Computed values

optPBE-vdW run on orthorhombic BaGe2Rh3 in Imma, #74, As incorporated on the Ge sublattice, 1 out of 12 (remark: doubtful: it includes the strain energy of another functional's geometry) finished: substitution energy = -0.07 eV
DFT-LDA run on rhombohedral ordered Cd0.75Zn0.25S in R3m, #160, Hg incorporated on the Zn sublattice, 1 out of 4 (remark: doubtful: it includes the strain energy of another functional's geometry) finished: substitution energy = 1.00 eV
HSE06+D3(BJ) run on monoclinic ordered GaTe0.25S0.75 in Cm, #8, P incorporated on the S sublattice (site 1 of 3), 1 out of 12 finished: substitution energy = 1.95 eV
PET-MAD-S 1.6 (machine-learned potential) run on tetragonal Ag3TiZn12 in P4/mmm, #123, Cd incorporated on the Ag sublattice (site 1 of 2), 1 out of 6 finished: substitution energy = 0.44 eV
BLYP run on trigonal As2C2HfTi3 in P3m1, #156, W incorporated on the Ti sublattice (site 1 of 3), 1 out of 12 (remark: doubtful: it includes the strain energy of another functional's geometry) finished: substitution energy = 1.29 eV
HSE run on hexagonal AsLaPt in P63/mmc, #194, Ge incorporated on the As sublattice, 1 out of 12 finished: substitution energy = 0.80 eV
r²SCAN+rVV10 run on orthorhombic CuPbS3Y in Pnma, #62, Sn incorporated on the Pb sublattice, 1 out of 8 (remark: doubtful: it includes the strain energy of another functional's geometry) finished: substitution energy = 0.64 eV
rSCAN run on rhombohedral BBe2F2KO3 in R32, #155, Ba incorporated on the K sublattice, 1 out of 4 (remark: doubtful: it includes the strain energy of another functional's geometry) finished: substitution energy = 1.01 eV
HSE run on monoclinic As2La4SbTe in P2/m, #10, Br incorporated on the Te sublattice, 1 out of 4 finished: substitution energy = 0.26 eV
MS1 run on orthorhombic nickel trialuminide (NiAl3) in Pnma, #62, Ag incorporated on the Ni sublattice, 1 out of 8 (remark: doubtful: it includes the strain energy of another functional's geometry) finished: substitution energy = 1.81 eV
HSE run on hexagonal GeMn3 in P63/mmc, #194, Ir incorporated on the Ge sublattice, 1 out of 6 (remark: doubtful: it includes the strain energy of another functional's geometry) finished: substitution energy = 0.09 eV
GGA-PBEsol run on Co4N in Pm-3m, Fe substituting for Co (12-fold site), 1 in 32 finished: substitution energy = -0.34 eV
MACE-MPA-0 (machine-learned potential) run on stannite-type Cu2GeMnSe4, Co incorporated on the Cu sublattice, 1 out of 8 finished: substitution energy = 0.75 eV
r²SCAN+SOC run on tetragonal Nb7Ti in I4/mmm, #139, W incorporated on the Nb sublattice (site 1 of 3), 1 out of 28 finished: substitution energy = -0.05 eV
r²SCAN run on tetragonal B2IrRuY in I-4m2, #119, Ag incorporated on the Ru sublattice, 1 out of 5 finished: substitution energy = 2.37 eV
GGA-PBEsol run on rhombohedral N2YZr in R-3m, #166, Ti incorporated on the Zr sublattice, 1 out of 7 finished: substitution energy = 0.75 eV
GGA-PBEsol run on orthorhombic CZTS (Cu2ZnSnS4) in Pmn21, #31, Br incorporated on the S sublattice (site 1 of 3), 1 out of 16 finished: substitution energy = 0.67 eV
GGA-PBEsol run on tetragonal AsLaORh in P4/nmm, #129, Si incorporated on the As sublattice, 1 out of 8 finished: substitution energy = -0.27 eV
r²SCAN+D3(BJ)-ATM run on monoclinic AlAs2Ga5N4 in Cm, #8, P incorporated on the N sublattice (site 2 of 4), 1 out of 12 finished: substitution energy = -0.25 eV
HSE run on rhombohedral B2CNp in R-3m, #166, P incorporated on the B sublattice, 1 out of 12 (remark: doubtful: it includes the strain energy of another functional's geometry) finished: substitution energy = 0.51 eV
r²SCAN run on tetragonal Al2CuPt3 in P4/mmm, #123, Zn incorporated on the Cu sublattice, 1 out of 4 finished: substitution energy = -0.62 eV
MACE-MPA-0 (machine-learned potential) run on tetragonal Ir2MoTa in P4/mmm, #123, Mn incorporated on the Ir sublattice, 1 out of 16 finished: substitution energy = 1.14 eV
DFT-LDA run on orthorhombic In3N6Sc2Y in Pmmm, #47, As incorporated on the N sublattice (next to 4 In and 2 Sc), 1 out of 24 (remark: doubtful: it includes the strain energy of another functional's geometry) finished: substitution energy = 3.21 eV
r²SCAN run on SC16 gallium arsenide, Cd incorporated on the Ga sublattice, 1 out of 16 finished: substitution energy = 0.75 eV
PET-OMat-S (machine-learned potential) run on monoclinic Nb5PtRu6 in C2/m, #12, Ta incorporated on the Nb sublattice (site 3 of 3), 1 out of 10 finished: substitution energy = -0.38 eV
HSE run on hexagonal CuSnZr in P-6m2, #187, As incorporated on the Sn sublattice, 1 out of 12 finished: substitution energy = -0.39 eV
DFT-LDA run on tetragonal Hf4ScZn5 in P4/mmm, #123, W incorporated on the Sc sublattice, 1 out of 4 (remark: doubtful: it includes the strain energy of another functional's geometry) finished: substitution energy = 1.79 eV
HSE run on CdSn5Te6 in C2/m, Sb substituting for Sn (site 1 of 3), 1 in 15 (remark: doubtful: it includes the strain energy of another functional's geometry) finished: substitution energy = 0.86 eV
HSE run on cubic C2N4Si in Pn-3m, #224, Ni incorporated on the C sublattice, 1 out of 16 finished: substitution energy = 4.46 eV
N12 run on monoclinic NiPd3 in C2/m, #12, Fe incorporated on the Pd sublattice (site 1 of 3), 1 out of 24 (remark: doubtful: it includes the strain energy of another functional's geometry) finished: substitution energy = -0.43 eV
MACE-MPA-0 (machine-learned potential) run on rock-salt zirconium nitride in Fm-3m, #225, H incorporated on the N sublattice, 1 out of 16 finished: substitution energy = 2.37 eV
GGA-PBEsol run on Ti3Pt in Pm-3n, Mo substituting for Ti, 1 in 24 finished: substitution energy = 0.12 eV